Computed values

compound, symmetry, functional, remark, result
AlSb0.625P0.375/Al0.6875Ga0.3125P0.25Sb0.75 heterojunction on a (001) InP substrate, -, HSE06 + SOC, -, barrier height for electrons going from AlSb0.625P0.375 to Al0.6875Ga0.3125P0.25Sb0.75 0.202 eV; barrier height for holes going from AlSb0.625P0.375 to Al0.6875Ga0.3125P0.25Sb0.75 -0.313 eV; computed band gap of AlSb0.625P0.375 1.38 eV; computed band gap of Al0.6875Ga0.3125P0.25Sb0.75 1.27 eV
double-layer HfS3, -, r²SCAN+rVV10, this method failed a lab check: work of separation, work of adhesion (Wad) 0.330 J m⁻²
CuZn(110) on Al-ended V2AlC(0001) (211 MAX structure), -, r²SCAN+rVV10, -, separation work 2.80 J m⁻²; work of adhesion (capped at twice the metal surface energy) 2.80 J m⁻²; contact angle 42.7 °; interfacial spacing d 2.17 angstrom
In2SbP, I-42d, r²SCAN+rVV10, -, net spin moment 0.00 Bohr magnetons per atom
"zinc-blende AlSb(110) grown on tetragonal InGaSb2(100) [zincblende (110)], coincidence cell 2", -, r²SCAN+rVV10 with HSE06 band edges, -, barrier height for holes going from AlSb to InGaSb2 -0.634 eV; barrier height for electrons going from InGaSb2 to AlSb 0.808 eV
rutile IrO2(100) deposited on monoclinic ZnWO4(010), -, r²SCAN+rVV10, -, shortest interatomic distance across the interface 1.95 angstrom; interface dipole Δ 0.812 eV
orthorhombic FeB(001) deposited on tetragonal BaWO4(001), -, r²SCAN+rVV10, -, shortest interatomic distance across the interface 1.95 angstrom; interface dipole Δ 1.13 eV
Zn3BeSe4, P-43m, DFT-r2SCAN, -, formation enthalpy -0.86 eV/atom
Sr0.5Pb0.5Zr0.75Hf0.25O3/YInO3 heterojunction on a (001) YInO3 substrate, -, a dielectric-dependent hybrid + SOC, this method failed a lab check: barrier for electrons, barrier height for electrons going from Sr0.5Pb0.5Zr0.75Hf0.25O3 to YInO3 0.339 eV
"orthorhombic RuAs2(010) grown on tetragonal CuInS2(101), coincidence cell 2", -, r²SCAN+rVV10 with HSE06 band edges, -, barrier height for holes going from RuAs2 to CuInS2 -0.147 eV; barrier height for electrons going from CuInS2 to RuAs2 -0.338 eV
"orthorhombic V2MoO8(010) grown on orthorhombic SrV2O6(101), coincidence cell 2", -, r²SCAN+rVV10 with HSE06 band edges, -, barrier height for holes going from V2MoO8 to SrV2O6 0.483 eV; barrier height for electrons going from SrV2O6 to V2MoO8 -1.77 eV
cubic ZnS(110) deposited on HfO2(010) (Pbca), -, r²SCAN+rVV10, -, ideal work of separation (W_sep) 1.31 J m⁻²; shortest interatomic distance across the interface 1.94 angstrom; interface dipole Δ 0.317 eV
tetragonal Nb5Te4(100) deposited on hexagonal WSe2(0001), -, r²SCAN+rVV10, -, shortest interatomic distance across the interface 3.48 angstrom; interface dipole Δ -0.134 eV
Fm-3m Pt(111) on P63/mmc LaSeF(0001), -, r²SCAN+rVV10, -, shortest interatomic distance across the interface 2.35 angstrom; interface dipole Δ 0.448 eV
"orthorhombic BaMgF4(010) deposited on cubic BaSnO3(110), coincidence cell 2", -, r²SCAN+rVV10, -, ideal work of separation (W_sep) 1.01 J m⁻²; shortest interatomic distance across the interface 2.05 angstrom; interface dipole Δ -0.106 eV
γ′-Cu3Al(100) deposited on monoclinic LaVO4(011), -, r²SCAN+rVV10, -, shortest interatomic distance across the interface 1.79 angstrom; interface dipole Δ 0.476 eV